First-principles data

Formula & Symmetry & Case & Method & Remark & Result \\
\hline
tetragonal InGaN$_{2}$ & P$\bar{4}$m2, #115 & (001)-plane biaxial strain: +1%, cell clamped out of plane & r2SCAN+D4 & - & E$_{strained}$ − E$_{unstrained}$ 2.927 meV atom⁻¹; average in-plane stress (tensile positive) 3.465 GPa \\
monoclinic Pb$_{2}$LaNbO$_{6}$ & C2/m, #12 & under biaxial strain of -0.5% in the (010) plane & PBE & - & E$_{strained}$ − E$_{unstrained}$ 0.513 meV atom⁻¹; average in-plane stress (tensile positive) -0.819 GPa \\
moissanite-6H (silicon carbide) & - & under biaxial strain of +4.5% in the (0001) plane & MEAM (force field) & - & E$_{strained}$ − E$_{unstrained}$ 58.07 meV atom⁻¹; average in-plane stress (tensile positive) 12.85 GPa \\
rock-salt RbCl & Fm-3m & +1.5% biaxial strain in the (001) plane & PBEsol & - & E$_{strained}$ − E$_{unstrained}$ 1.696 meV atom⁻¹; average in-plane stress (tensile positive) 0.577 GPa \\
SnS & - & sheet, -1.5% biaxial strain in its plane & PBE & - & E$_{strained}$ − E$_{unstrained}$ 3.361 meV atom⁻¹; average in-plane stress (tensile positive) -0.706 N/m \\
hcp silver & - & under biaxial strain of -1.2% in the (0001) plane & EAM (force field) & - & E$_{strained}$ − E$_{unstrained}$ 3.187 meV atom⁻¹; average in-plane stress (tensile positive) -2.557 GPa \\
V3B4 & Immm & -0.8% biaxial strain in the (001) plane & MACE-MPA-0 (machine-learned potential) & - & E$_{strained}$ − E$_{unstrained}$ 2.715 meV atom⁻¹; average in-plane stress (tensile positive) -6.436 GPa \\
orthorhombic aluminum tantalate (AlTaO$_{4}$) & Pbcn, #60 & under biaxial strain of +1.6% in the (010) plane & MACE-MPA-0 (machine-learned potential) & - & E$_{strained}$ − E$_{unstrained}$ 6.442 meV atom⁻¹; average in-plane stress (tensile positive) 6.142 GPa \\
cubic cadmium pyrotantalate (Cd$_{2}$Ta$_{2}$O$_{7}$) & Fd$\bar{3}$m, #227 & under biaxial strain of +4.5% in the (110) plane & SevenNet-l3i5 (machine-learned potential) & - & E$_{strained}$ − E$_{unstrained}$ 45.54 meV atom⁻¹; average in-plane stress (tensile positive) 11.77 GPa \\
BaSrTi2O6 & P4/mmm & +2.4% uniaxial strain along [100] & rigid-ion Morse (force field) & - & E$_{strained}$ − E$_{unstrained}$ 5.131 meV atom⁻¹; σ (uniaxial, tension positive) 5.423 GPa \\
trigonal MgZnO$_{2}$ & P3m1, #156 & under uniaxial strain of +3% in the [0001] direction, other dimensions fixed & rigid-ion Morse (force field) & - & E$_{strained}$ − E$_{unstrained}$ 5.014 meV atom⁻¹; σ (uniaxial, tension positive) 4.587 GPa \\
tetragonal FePt$_{2}$Ni$_{5}$ & P4/mmm, #123 & under biaxial strain of -0.75% in the (001) plane & PET-OMat-S (machine-learned potential) & - & E$_{strained}$ − E$_{unstrained}$ 1.034 meV atom⁻¹; average in-plane stress (tensile positive) -1.819 GPa \\
monoclinic AgCuS$_{2}$ & P2$_{1}$/c, #14 & under biaxial strain of +0.75% in the (001) plane & PET-OMat-S (machine-learned potential) & doubtful: it relaxed to a cell whose proportions differ from the given one's by over 8% & E$_{strained}$ − E$_{unstrained}$ 0.490 meV atom⁻¹; average in-plane stress (tensile positive) 0.554 GPa \\
orthorhombic CdHg$_{2}$ZnS$_{4}$ & Amm2, #38 & under biaxial strain of +3% in the (100) plane & Stillinger-Weber (force field) & - & E$_{strained}$ − E$_{unstrained}$ 15.75 meV atom⁻¹; average in-plane stress (tensile positive) 3.482 GPa \\
orthorhombic MgCd$_{4}$Te$_{5}$ & Imm2, #44 & under biaxial strain of +1.2% in the (010) plane & PBE & - & E$_{strained}$ − E$_{unstrained}$ 1.667 meV atom⁻¹; average in-plane stress (tensile positive) 0.707 GPa \\
orthorhombic SrCaTi$_{2}$O$_{6}$ & Cmcm, #63 & under biaxial strain of -1.5% in the (010) plane & PET-MAD-S 1.6 (machine-learned potential) & - & E$_{strained}$ − E$_{unstrained}$ 4.977 meV atom⁻¹; average in-plane stress (tensile positive) -4.529 GPa \\